Computed values

nickel monophosphide in Pbca, orthorhombic
functional: r2SCAN+rVV10
crystal density: 6.01 g/cm3
decomposition energy ΔE_d (compound minus competing phases): 19 meV per atom
crystal binding energy relative to isolated atoms: 4.71 eV/atom
density of states at the Fermi level: 0.28 per eV per atom

strontium metagermanate in P63/mmc, hexagonal
functional: r2SCAN
crystal density: 5.90 g/cm3
decomposition energy ΔE_d (compound minus competing phases): 97 meV per atom
crystal binding energy relative to isolated atoms: 5.26 eV/atom
observed: SrGeO3 (triclinic, P-1): density 4.47 g/cm³ (direct density measurement)

LiGe in I41/a, tetragonal
functional: PBEsol
crystal density: 3.93 g/cm3
density of states at the Fermi level: 0.13 per eV per atom
observed: density 3.75 g/cm³

mercury dithiocyanate in C2/m, monoclinic
functional: r2SCAN
crystal density: 3.65 g/cm3
decomposition energy ΔE_d (compound minus competing phases): 358 meV per atom
crystal binding energy relative to isolated atoms: 4.17 eV/atom
observed: density 3.73 g/cm³ (monoclinic)

K2Ge3O7 in Cmc21, orthorhombic
functional: r2SCAN+rVV10
crystal density: 3.27 g/cm3
crystal binding energy relative to isolated atoms: 4.69 eV/atom

tetragonal lanthanum oxide chloride in P4/nmm, tetragonal
functional: r2SCAN
crystal density: 5.36 g/cm3
decomposition energy ΔE_d (compound minus competing phases): -206 meV per atom
crystal binding energy relative to isolated atoms: 6.20 eV/atom
observed: density 5.41 g/cm³

CsZnP in P4/nmm, tetragonal
functional: r2SCAN+rVV10
crystal density: 4.92 g/cm3
decomposition energy ΔE_d (compound minus competing phases): 27 meV per atom
crystal binding energy relative to isolated atoms: 2.52 eV/atom

NaMgBO3 in P213, cubic
functional: r2SCAN
crystal density: 2.61 g/cm3
crystal binding energy relative to isolated atoms: 5.53 eV/atom